Calculated properties

Task: estimate the r²SCAN+rVV10 result for Zn₂SnTe₄ (P4̄2m) (300 K).
Answer: lattice thermal conductivity (a) 4.6 W/(m K), lattice thermal conductivity (b) 4.6 W/(m K) and lattice thermal conductivity (c) 5.3 W/(m K)

Task: estimate the r²SCAN result for CaGeSiO₅ (C2/c) (600 K).
Answer: lattice thermal conductivity 3.9 W/(m K), isotopically pure lattice thermal conductivity 3.9 W/(m K), lattice thermal conductivity in 100 nm grains 3.2 W/(m K), lattice thermal diffusivity 1.1 mm²/s, isochoric heat capacity 3.40 MJ/(m³ K) and heat capacity weighted anharmonic linewidth percent of frequency 3.6

Task: estimate the r²SCAN+rVV10 result for Ca₅In₂Sb₆ (Pbam) (600 K).
Answer: lattice thermal conductivity 0.76 W/(m K), isotopically pure lattice thermal conductivity 0.77 W/(m K), lattice thermal conductivity in 100 nm grains 0.67 W/(m K), lattice thermal diffusivity 0.56 mm²/s, isochoric heat capacity 1.36 MJ/(m³ K) and heat capacity weighted anharmonic linewidth percent of frequency 4.7

Q: What does r²SCAN give for SrPdWO₆ (P312) (600 K)?
A: The lattice thermal conductivity (a) is 2.8 W/(m K), the lattice thermal conductivity (b) is 2.8 W/(m K) and the lattice thermal conductivity (c) is 1.5 W/(m K).

Task: estimate the r²SCAN result for Ca3Ga2P4 (Pnnm) (at 300 K).
Answer: lattice thermal conductivity 3.6 W/(m K), isotopically pure lattice thermal conductivity 3.7 W/(m K), lattice thermal conductivity in 100 nm grains 2.5 W/(m K), lattice thermal diffusivity 2.1 mm²/s, isochoric heat capacity 1.71 MJ/(m³ K) and heat capacity weighted anharmonic linewidth percent of frequency 1.6

Task: estimate the r²SCAN result for Mn₂WSe₄ (P1) (600 K).
Answer: lattice thermal conductivity 1.5 W/(m K), isotopically pure lattice thermal conductivity 1.5 W/(m K), lattice thermal conductivity in 100 nm grains 1.1 W/(m K), lattice thermal diffusivity 0.79 mm²/s, isochoric heat capacity 1.86 MJ/(m³ K) and heat capacity weighted anharmonic linewidth percent of frequency 3.8

Q: What does r²SCAN give for Gd2WO6 (P212121) (at 300 K)?
A: The lattice thermal conductivity is 3.1 W/(m K), the isotopically pure lattice thermal conductivity is 3.1 W/(m K), the lattice thermal conductivity in 100 nm grains is 2.1 W/(m K), the lattice thermal diffusivity is 1.3 mm²/s, the isochoric heat capacity is 2.39 MJ/(m³ K) and the heat capacity weighted anharmonic linewidth percent of frequency is 2.4.

Task: estimate the r²SCAN+rVV10 result for InGaS₃ (Cmc2₁) (300 K).
Answer: lattice thermal conductivity (a) 8.2 W/(m K), lattice thermal conductivity (b) 1.4 W/(m K) and lattice thermal conductivity (c) 7.1 W/(m K)

Task: estimate the r²SCAN+U result for CrVMo₂O₆ (R3) (300 K).
Answer: lattice thermal conductivity (a) 25 W/(m K), lattice thermal conductivity (b) 25 W/(m K) and lattice thermal conductivity (c) 27 W/(m K)

Task: estimate the r²SCAN+U result for TiVO₄ (Pmn2₁) (600 K).
Answer: lattice thermal conductivity 5.8 W/(m K), isotopically pure lattice thermal conductivity 5.9 W/(m K), lattice thermal conductivity in 100 nm grains 4.7 W/(m K), lattice thermal diffusivity 1.7 mm²/s, isochoric heat capacity 3.35 MJ/(m³ K) and heat capacity weighted anharmonic linewidth percent of frequency 5.5

Q: What does r²SCAN+rVV10 give for ordered Hg₀.₅Zn₀.₅Te (Pna2₁) (300 K)?
A: The lattice thermal conductivity (a) is 0.77 W/(m K), the lattice thermal conductivity (b) is 0.81 W/(m K) and the lattice thermal conductivity (c) is 0.92 W/(m K).

Task: estimate the r²SCAN result for BiScO₃ (R3̄) (300 K).
Answer: lattice thermal conductivity 2.5 W/(m K), isotopically pure lattice thermal conductivity 2.5 W/(m K), lattice thermal conductivity in 100 nm grains 2.1 W/(m K), lattice thermal diffusivity 1.0 mm²/s, isochoric heat capacity 2.50 MJ/(m³ K) and heat capacity weighted anharmonic linewidth percent of frequency 6.4

Task: estimate the r²SCAN result for Ba6Mg11F34 (P-1) (at 300 K).
Answer: lattice thermal conductivity (a) 1.8 W/(m K), lattice thermal conductivity (b) 1.8 W/(m K) and lattice thermal conductivity (c) 1.8 W/(m K)

Q: What does r²SCAN give for AgCuPO₄ (I4̄) (300 K)?
A: The lattice thermal conductivity is 2.1 W/(m K), the isotopically pure lattice thermal conductivity is 2.1 W/(m K), the lattice thermal conductivity in 100 nm grains is 1.6 W/(m K), the lattice thermal diffusivity is 0.88 mm²/s, the isochoric heat capacity is 2.33 MJ/(m³ K) and the heat capacity weighted anharmonic linewidth percent of frequency is 3.7.

Task: estimate the r²SCAN result for ordered Ba₁.₅Ca₀.₅Sn (Ibam) (300 K).
Answer: lattice thermal conductivity 0.96 W/(m K), isotopically pure lattice thermal conductivity 0.97 W/(m K), lattice thermal conductivity in 100 nm grains 0.72 W/(m K), lattice thermal diffusivity 1.0 mm²/s, isochoric heat capacity 0.95 MJ/(m³ K) and heat capacity weighted anharmonic linewidth percent of frequency 2.7

Task: estimate the r²SCAN result for Ba₃Sc₂TeO₉ (P6₃mc) (300 K).
Answer: lattice thermal conductivity (a) 2.3 W/(m K), lattice thermal conductivity (b) 2.3 W/(m K) and lattice thermal conductivity (c) 1.7 W/(m K)